DFT results

reaction H2* + Cl* → HCl* + H* on Ru/Si-terminated CsCl-type RuSi(110) precovered with 8.2 Cl per nm², 0.97 nm² cell
functional: RPBE//rev-vdW-DF2
remark: the surface itself rearranges; the layer rearranges into a lower form than its reference; the layer has a lower arrangement that the search missed; the layer rearranges into a higher form than its reference, and a lower one may exist; the search may have missed a lower arrangement of the layer
reverse activation barrier from the separately adsorbed products: 1.57 eV

CH3OH(ads) → CH3(ads) + OH(ads) on F-covered Ir(211), initial F coverage 12.8 atoms nm⁻², 1.09 nm² cell
functional: RPBE//rev-vdW-DF2
remark: the layer rearranges into a higher form than its reference, and a lower one may exist; the barrier may be far too high, as the path may not begin at the reactant's lowest pose
reverse activation barrier from the separately adsorbed products: 0.61 eV

the reaction SiHCl3* → SiHCl2* + Cl* on Si-terminated tetragonal MoSi2(112) precovered with 6.5 Br per nm², 1.24 nm² cell
functional: rev-vdW-DF2
remark: this method missed its lab check on clean surfaces' barriers; the surface itself rearranges; the layer rearranges into a higher form than its reference, and a lower one may exist; the layer has a lower arrangement that the search missed; the barrier may be too high, as the path starts above the reactants' lowest state; counts from the reactant's rearranged layer; the top may be too high, as its layer is in a higher form than the reactant's
reverse activation barrier from the separately adsorbed products: 2.06 eV

the reaction O2* → 2 O* on Ru(10-15) precovered with 0.6 cymene per nm², 1.69 nm² cell, cymene: p-cymene
functional: rev-vdW-DF2
remark: this method missed its lab check on clean surfaces' barriers; the search may have missed a lower arrangement of the layer
reverse activation barrier from the separately adsorbed products: 3.66 eV

SiH2I2* → SiHI2* + H* step on Co/Si-terminated CoSi(100) carrying 0.6 preadsorbed 1,4-diisopropyl-1,4-diazabutadiene (iPr-dad) ligands per nm², 1.56 nm² cell, iPr-dad: 1,4-diisopropyl-1,4-diazabutadiene
functional: RPBE//rev-vdW-DF2
remark: an adsorbed state may be short-lived
reverse activation barrier from the separately adsorbed products: 0.31 eV

reaction Si2H6* → 2 SiH3* on Si-terminated tetragonal WSi2(112) precovered with 4.0 N(CH3)2 per nm², 1.24 nm² cell
functional: RPBE//rev-vdW-DF2
remark: DFT didn't follow the whole path
reverse activation barrier from the separately adsorbed products: 1.92 eV
transition-state energy relative to the gas-phase reactant: 2.56 eV
transition-state destabilisation relative to the clean surface, both energies referenced to the gas (positive = less stable): 1.62 eV

surface reaction Si3H8* → SiH3SiH2SiH2* + H* over IrSi(011), Si-terminated, axes b < a < c, with a preadsorbed F density of 5.1 per nm², 1.57 nm² cell
functional: RPBE//rev-vdW-DF2
reverse activation barrier from the separately adsorbed products: 1.55 eV

the reaction SiH2Cl2* → SiH2Cl* + Cl* on Si-terminated NbSi2(10-12) precovered with 7.8 CH3O per nm², 1.53 nm² cell
functional: r2SCAN+rVV10//rev-vdW-DF2
remark: the same calculation in rev-vdW-DF2 missed its lab check on clean surfaces' barriers; the surface itself rearranges; the layer rearranges into a higher form than its reference, and a lower one may exist; only an estimate, as no saddle converged; further bonds break past the saddle
reverse activation barrier from the separately adsorbed products: 1.30 eV
transition-state energy relative to the gas-phase reactant: 1.36 eV